TiVSi4 [P2/c] | MS2 | electronic density of states near the Fermi level (within about 0.4 eV): 0.350 states/eV per atom